Computed values

Compound  Symmetry  Theory  Remark  Enthalpy of formation [eV/atom]  measured
ordered Mg$_{0.5}$Zn$_{0.5}$  P6$_3$/mmc  DFT (PBEsol)  doubtful: it includes the strain energy of another functional's geometry  -0.1  MgZn (phase not stated): formation enthalpy -17.6 kJ/mol
In$_3$BP$_2$As$_2$  Cm  DFT (PBE)  -  0.0  -
Mg$_2$Cd$_2$ZnHgTe$_6$  P1  PET-OMAD-S (machine-learned potential)  -  -0.5  -
BaCdMoWO$_8$  I$\bar{4}$  DFT (PBE)  doubtful: it includes the strain energy of another functional's geometry  -2.2  -
PbSnO2  R3m  MACE-MPA-0 (machine-learned potential)  -  -1.1  -
YGe$_2$TaO$_6$  Fm$\bar{3}$m  DFT (LDA)  -  -2.2  -
TaAlCSi  R3m  MS2  doubtful: it includes the strain energy of another functional's geometry  -0.2  -
MoP  P6$_3$/mmc  PET-OMat-S (machine-learned potential)  -  -0.6  -